First-principles data

HfO<sub>2</sub>/SiO<sub>2</sub> on s-Si<sub>0.75</sub>Ge<sub>0.25</sub>(001) (pseudomorphic to Si), added Sb atom (bonded to 1 O at 1.96 Å and 2 Ge at 2.63 Å; at the Si0.75Ge0.25/SiO2 interface at the channel's lower face) at a Si dangling bond (backed by two Ge and one O) with Sb in place of the Si (charge 0; at the Si0.75Ge0.25/SiO2 interface at the channel's lower face) in a stack; r2SCAN ΔSCF on HSE06 geometries (remark: atoms' shifts narrowly missed their lab check; one small model of the interface; the alloy is an ordered stand-in); ΔE<sub>B</sub>(Sb 3d) relative to SbH<sub>3</sub>(g) (solid from E<sub>VBM</sub> of Si<sub>0.75</sub>Ge<sub>0.25</sub>, gas from E<sub>vac</sub>): -6.83 eV
the gas-phase dissociation W(O)Me2 → W(O)Me + CH3; r2SCAN-D4//ωB97X-D3(BJ) (remark: not checked against measurements; a ground state's spin is unsure); BDE(0 K): 3.15 eV
m-zirconia, Pt substituting for Zr; DFT (r2SCAN) (remark: the spin is unsure); number of unpaired electrons per defect of charge +2: 0.0; number of unpaired electrons per defect of charge +1: 1; number of unpaired electrons per defect of charge 0: 0.0; number of unpaired electrons per defect of charge -2: 0.0; number of unpaired electrons per defect of charge -4: 0.0; μ_Pt in the PAW sphere at defect charge state q = +1: 0.37 Bohr magnetons
MgF<sub>2</sub>(110), ligand transfer F* + HCl → Cl* + HF, which hands Cl to a top Mg atom (originally bonded to 5 F), A = 1.58 nm² per surface cell; ωB97M-V//r2SCAN+rVV10 (remark: not checked against measurements); initial-state adsorption energy E<sub>ads</sub> (negative values indicate binding): -0.77 eV
Al(CH<sub>3</sub>)<sub>2</sub>I* ⟶ Al(CH<sub>3</sub>)<sub>2</sub>* + I* at the Al-terminated (110) facet of γ-phase TiAl; harmonic transition-state theory on optB88-vdW//rev-vdW-DF2 (remark: the same calculation in rev-vdW-DF2 missed its lab check on barriers; no saddle, as the path falls straight to the products; a reactant or product has no intact minimum; further bonds break past the saddle); base-10 logarithm of the per-site reverse rate constant in s⁻¹ at 300 °C and unit coverages: 12.2
isolated neutral H–Ca atom pair, lowest state found, head-on (180° c.m. scattering), c.m. energies; scalar-relativistic ωB97M-V (remark: not checked against measurements); minimum approach distance at an energy of 1 eV: 1.329 angstrom; minimum approach distance at an energy of 3 eV: 1.194 angstrom; minimum approach distance at an energy of 10 eV: 0.939 angstrom; minimum approach distance at an energy of 30 eV: 0.673 angstrom; minimum approach distance at an energy of 100 eV: 0.4436 angstrom; minimum approach distance at an energy of 300 eV: 0.2721 angstrom
indium arsenide (InAs) (space group F-43m, cubic), intrinsic-type stacking fault on the (111) plane; LDA on r2SCAN geometries; fault energy per unit area: 35.5 mJ/m²
Ca and Sn co-doped wurtzite GaN (12.5% and 12.5% of cation sites, respectively), cell and ions relaxed to zero stress, one Ga<sub>36</sub>Ca<sub>6</sub>Sn<sub>6</sub>N<sub>48</sub> SQS cell, single ferroelectric domain; r2SCAN+rVV10 (remark: this method missed its lab check); piezoelectric coefficient d<sub>33</sub>: 5.8 pm/V; piezoelectric coefficient d<sub>31</sub>: -2.6 pm/V; piezoelectric coefficient d<sub>15</sub>: -4.4 pm/V; effective piezoelectric coefficient d33,f of a clamped film along c: 3.88 pm/V
reaction Ta((CH3)3CNH)(NH3)* → Ta((CH3)3CN)(NH3)* + H* on N-terminated ε-TaN(10-11); r2SCAN+rVV10//rev-vdW-DF2 (remark: this method puts whole depositions too far uphill); ΔE<sub>rxn</sub> (species adsorbed separately): -0.91 eV
non-crystalline In–Ga–Zn oxide with [In]:[Ga]:[Zn] = 5:1:3, Zn atom (bonded to 4 O; to 5 O without the defect; 2.54 Å from the defect) at an O vacancy holding one H (charge +1; as H on metal; the missing O was bonded to 2 In, 1 Ga and 1 Zn; nearest metals Ga at 2.0 Å, In at 2.3 Å, In at 2.5 Å, Zn at 2.5 Å and In at 3.4 Å); HSE06 on r2SCAN geometries (remark: such values missed their lab check; a learned potential made the glass); QCC C_Q for Zn-67: 40.3 MHz
self-adatom on bcc W(310), ideal bulk termination; DFT (r2SCAN) (remark: this method missed its lab check); migration energy along [001]: 2.08 eV; E<sub>a</sub> (E<sub>f</sub> + E<sub>m</sub>) for diffusion along [001]: 2.41 eV; activation energy for migration across [001]: 2.95 eV; activation energy Q for diffusion across the [001] direction, including formation and migration: 3.27 eV
clean Si(001)-(2×1) surface, band of the antisymmetric stretch of H bonded to two Si (one mode per cell) at the reacting site after the step Si2H6(g) → Si2H5* + H* (at the two atoms of one dimer (bare Si and bare Ge)), A<sub>cell</sub> = 2.4 nm²; r2SCAN+rVV10 (remark: the product may have lower forms); harmonic wavenumber: 1788 cm^-1; harmonic vibrational frequency upon H-to-D isotopic substitution: 1279 cm^-1
D019 La<sub>3</sub>Al, r2SCAN-optimized geometry; LAK; areal ballistic conductance for transport normal to the (0001) plane: 0.380 ×10¹⁵ S/m²; areal ballistic conductance for transport normal to the (10-10) plane: 0.539 ×10¹⁵ S/m²; areal ballistic conductance for transport normal to the (11-20) plane: 0.533 ×10¹⁵ S/m²; areal ballistic conductance for transport normal to the (10-11) plane: 0.478 ×10¹⁵ S/m²
reaction Ti(N(CH3)2)3Cp(g) + 13/2 [AlH(CH3)2]2(g) → Al3Ti(s) + Al(CH3)2Cp(g) + 9 Al(CH3)3(g) + 3 HCN(g) + 19/2 H2(g); RPBE//rev-vdW-DF2 (remark: this method missed its lab check, putting depositions too far uphill); reaction energy without zero-point or thermal corrections: 8.21 eV; reaction free energy at 200 °C with each gas at 1 bar: -3.79 eV; reaction free energy at 300 °C with each gas at 1 bar: -5.97 eV; reaction free energy at 400 °C with each gas at 1 bar: -8.15 eV
adsorbed SiH on Si-terminated CoSi<sub>2</sub>(111); RPBE//rev-vdW-DF2 (remark: the same calculation in rev-vdW-DF2 missed its lab check); energy of formation from SiH<sub>4</sub>(g) and H<sub>2</sub>(g): -0.57 eV
amorphous SiO2 with 4.1 OH per nm², reaction O-H* + Si3H8 → O-SiH2(SiH3)* + SiH4, 1.45 nm² cell; ωB97M-V//r2SCAN+rVV10 (remark: r2SCAN+rVV10 missed its lab check on barriers; one patch of a glass that a learned potential made; the slab has a lower form); activation energy from the adsorbed state: 1.99 eV; E<sub>TS</sub> − E(separated reactants): 1.25 eV